Computed values

Ni₃RuSiGe [No. 6]
functional: GGA-PBEsol
density of electronic states g(E) within roughly 0.4 eV on either side of the Fermi level: 0.626 states/eV per atom
mixing enthalpy with respect to Pmc21 RuNi₃Ge₂ and Pmc21 RuNi₃Si₂: 4.756 meV per atom

A15 Mo₃Si, point defect Nb_{Si}, 1 in every 8 substituted
functional: BEEF-vdW
density of electronic states g(E) within roughly 0.4 eV on either side of the Fermi level: 0.568 states/eV per atom

In₃AuCa₃SiGe [No. 174]
functional: MS2
density of electronic states g(E) within roughly 0.4 eV on either side of the Fermi level: 0.226 states/eV per atom

Cu₆Pd₆Ca [No. 12], point defect Cu_{Pd} (q = 0) (site 3 of 3), calculated in a cell of 26 atoms
functional: HSE
density of electronic states g(E) within roughly 0.4 eV on either side of the Fermi level: 0.227 states/eV per atom

AlB2-type ZrB₂ [No. 191], point defect Rh_{Zr}, 1 in every 8 substituted
functional: LDA (VWN)
density of electronic states g(E) within roughly 0.4 eV on either side of the Fermi level: 0.233 states/eV per atom

Al₁₁Cu₅ [No. 99], point defect Pt_{Cu} (site 2 of 5), 10% Pt-doped
functional: GGA-PBEsol
density of electronic states g(E) within roughly 0.4 eV on either side of the Fermi level: 0.344 states/eV per atom

SnZn₄Sc₃Si [No. 174]
functional: rMS-RPBEl
density of electronic states g(E) within roughly 0.4 eV on either side of the Fermi level: 0.393 states/eV per atom

NbWAlC [P-3m1], neutral Al-on-Nb antisite, 32-atom cell
functional: DFT-LDA
density of electronic states g(E) within roughly 0.4 eV on either side of the Fermi level: 0.417 states/eV per atom

D022 Pd₃Nb [No. 139], point defect Pt_{Pd} (site 1 of 2), 1 in every 27 substituted
functional: GGA-PBEsol
density of electronic states g(E) within roughly 0.4 eV on either side of the Fermi level: 0.502 states/eV per atom

AlFeCo₂ [No. 225], point defect Li_{Co}, 25% Li-doped
functional: HSE
density of electronic states g(E) within roughly 0.4 eV on either side of the Fermi level: 0.272 states/eV per atom
spin polarisation of the electronic states near the Fermi level: -13.33 %
net μ_spin per cell: 10.19 μ_B
max. atomic spin moment m_s: 3.158 μ_B

PtSn₂TiSe₈ [No. 10], point defect Se_{Sn} (q = 0) (site 2 of 2), calculated in a cell of 24 atoms
functional: DFT-LDA
density of electronic states g(E) within roughly 0.4 eV on either side of the Fermi level: 0.249 states/eV per atom

Mo₅Nb₄ [No. 139]
functional: WC
density of electronic states g(E) within roughly 0.4 eV on either side of the Fermi level: 0.609 states/eV per atom

IrRu₅V₂ [No. 38]
functional: GGA-PBEsol
density of electronic states g(E) within roughly 0.4 eV on either side of the Fermi level: 1.123 states/eV per atom

Mo₂WNb₃ [No. 65], point defect Va_{Nb} (q = 0) (next to 6 Mo and 2 Nb), calculated in a cell of 24 atoms
functional: GGA-PBEsol
density of electronic states g(E) within roughly 0.4 eV on either side of the Fermi level: 0.797 states/eV per atom

Bi₂AuPd₃Sb₆ [No. 148], point defect Bi_{Au} (q = 0), calculated in a cell of 48 atoms
functional: SCAN+rVV10
density of electronic states g(E) within roughly 0.4 eV on either side of the Fermi level: 0.400 states/eV per atom

Po₃Se [No. 229]
functional: GGA-PBEsol
density of electronic states g(E) within roughly 0.4 eV on either side of the Fermi level: 0.624 states/eV per atom
highest Γ-point phonon frequency of the simulation cell: 116.7 1/cm

AuIr₃Y₂Si₄ [No. 21]
functional: r²SCAN
density of electronic states g(E) within roughly 0.4 eV on either side of the Fermi level: 0.474 states/eV per atom

SnV₆Ge [No. 200], point defect Va_{Sn} (q = 0), calculated in a cell of 32 atoms
functional: r²SCAN+rVV10
density of electronic states g(E) within roughly 0.4 eV on either side of the Fermi level: 1.278 states/eV per atom

TiNbMo5 [Fmm2], Cr substituting for Mo (site 4 of 5), 20% Cr
functional: r²SCAN
density of electronic states g(E) within roughly 0.4 eV on either side of the Fermi level: 0.818 states/eV per atom

Y4AsPSe2 [P2/m], neutral Se-on-As antisite, 32-atom cell
functional: r²SCAN
density of electronic states g(E) within roughly 0.4 eV on either side of the Fermi level: 0.327 states/eV per atom

Sn₄MoNb [No. 140], point defect Al_{Sn}, 12.5% Al-doped
functional: LDA+SOC
density of electronic states g(E) within roughly 0.4 eV on either side of the Fermi level: 0.623 states/eV per atom

RhRuBa₂Ge₂ [No. 115], point defect Ge_{Rh} (q = 0), calculated in a cell of 24 atoms
functional: GGA-PBEsol
density of electronic states g(E) within roughly 0.4 eV on either side of the Fermi level: 0.688 states/eV per atom

PdNb₅Ti₂ [No. 139]
functional: r²SCAN-L
density of electronic states g(E) within roughly 0.4 eV on either side of the Fermi level: 1.447 states/eV per atom

GaNi₂V [No. 225], point defect W_{V}, 1 in every 8 substituted
functional: vdW-DF2
density of electronic states g(E) within roughly 0.4 eV on either side of the Fermi level: 0.957 states/eV per atom